{"compound": "scheelite-type LuVO4", "space_group": "I41/a", "method": "DFT (r2SCAN)", "conduction-band effective mass [m₀]": 2.25}
{"compound": "CH8N4O4S", "space_group": "P-1", "system": "at 0.5 GPa", "method": "r2SCAN+D3(BJ)", "remark": "doubtful", "conduction-band effective mass [m₀]": 5.56}
{"compound": "rhombohedral KCN", "space_group": "R3m", "system": "under an applied pressure of 20 GPa", "method": "BLYP", "conduction-band effective mass [m₀]": 0.68}
{"compound": "trigonal InGa3Al4N8", "space_group": "P3m1", "system": "uniaxial [0001] strain of +0.75%", "method": "DFT-PBEsol", "conduction-band effective mass [m₀]": 0.28}
{"compound": "monoclinic C10H4N4S4", "space_group": "P21/c", "method": "rVV10", "conduction-band effective mass [m₀]": 3.44}
{"compound": "hexagonal BTe3O3F15", "space_group": "P63/m", "system": "-1.5% isotropic strain within the (0001) plane", "method": "rVV10", "conduction-band effective mass [m₀]": 1.11}
{"compound": "trigonal ordered Cd0.5Mg0.5Se", "space_group": "P3m1", "method": "PBEsol+D3(BJ)", "conduction-band effective mass [m₀]": 0.12}
{"compound": "orthorhombic Au2GeSe3", "space_group": "Cmc21", "method": "DFT (LDA)", "conduction-band effective mass [m₀]": 0.42}